DFT results

Compound	Case	Theory	Remark	Result
OH-functionalized amorphous SiO2 at 4.1 OH/nm²	etch step (*O)3SiF + H2(g) → (*O)2SiHF + *OH (H2 breaking the Si-O back bond), at the silicon atom that originally has one 1.58 Å Si-F bond and 1.60, 1.61 and 1.63 Å Si-O bonds, losing the 1.63 Å bond, 1.45 nm² per cell	r2SCAN+rVV10	not checked against measurements; one patch of a glass that a learned potential made; one site of one small amorphous model; the reference surface relaxed to a lower form; the surface is metastable, as it has a lower form	energy of adsorption before reaction (negative = favourable) -0.07 eV; product energy minus the sum of the isolated reactant energies 0.16 eV
hydrogen-passivated silicon (110) surface	reaction SiCl4(g) + H* → SiCl3* + HCl(g) (exchange with a surface group; the two bonds swap partners) at a surface Si atom, in-plane supercell area 1.25 nm²	RPBE//r2SCAN+rVV10	not checked against measurements	ΔE_ads before reaction (negative if bound) 0.15 eV; net reaction energy including product desorption, from separated reactants to separated products 1.14 eV; energy of reaction from isolated reactants to adsorbed products, before any product desorbs 1.20 eV; ΔE_des of the gaseous product -0.07 eV